transition-state theory on rev-vdW-DF2//r2SCAN+rVV10 gives the reaction O-H* + Hf(NMe2)4 → O-Hf(NMe2)3* + HNMe2 (Hf(NMe2)4 = tetrakis(dimethylamido)hafnium) at a full inhibitor layer of pinacolborane (bound by HBpin + H* → BC6H12O2* + H2; 3.3 per nm²) on non-crystalline HfO₂ with 6.7 surface OH groups per square nanometer (1.19 nm² slab cell, gas phase at 10 Pa) (remark: not checked against measurements; from a constrained structure, not a true saddle; one patch of a glass that a learned potential made; with estimated vibrations) a log10 of the rate constant of the reaction from the adsorbed state in s⁻¹ (250 °C) of -56.2.

transition-state theory on rev-vdW-DF2//r2SCAN+rVV10 gives the reaction [C3H3N2]* + Ru(tmm)(CO)3 → [C3H3N2]Ru(tmm)(CO)2* + CO (Ru(tmm)(CO)3 = tricarbonyl(trimethylenemethane)ruthenium) at a full inhibitor layer of imidazole (bound by imidazole → C3H3N2* + ½ H2; 4.4 per nm²) on clean (0001) facet of Ru (1.57 nm² slab cell, gas phase at 10 Pa) (remark: not checked against measurements; a spectator ligand has slipped on or left its metal; an unconfirmed saddle; the top may be a constrained point on the way into the layer; with estimated vibrations) a log10 of the rate constant of the reaction from the adsorbed state in s⁻¹ (250 °C) of -1.7.

transition-state theory on ωB97M-V//r2SCAN+rVV10 predicts that the reaction SiMe3(NMe2) → SiC4H12N* + CH3* (SiMe3(NMe2) = (dimethylamino)trimethylsilane) on amorphous Al₂O₃ with no terminating surface groups (1.11 nm² slab cell, gas phase at 10 Pa) (remark: r2SCAN+rVV10 missed its lab check on sticking probabilities; one patch of a glass that a learned potential made) has a log10 of the rate constant of the reaction from the adsorbed state in s⁻¹ (250 °C) of 2.5, a log10 of the reverse rate constant in s⁻¹ (250 °C) of -3.2 and a log10 of the forward rate per site in s⁻¹, ignoring the reverse reaction (250 °C) of 2.5.

transition-state theory on optB88-vdW//r2SCAN+rVV10 predicts that the reaction Co(CO)2* + H2 → CoH(CO)2* + H* (with that H on an atom that held the fragment) on TiN(111), with a full layer of O in the places of the next N, and H on one O in three, carrying the product of O-H* + CoCp(CO)2 → O-Co(CO)2* + CpH (0.93 nm² slab cell, gas phase at 10 Pa) (remark: not checked against measurements; includes a rearrangement of the surface; the precursor's own reaction is doubtful; with estimated vibrations) has a log10 of the rate constant of the reaction from the adsorbed state in s⁻¹ (250 °C) of 6.5.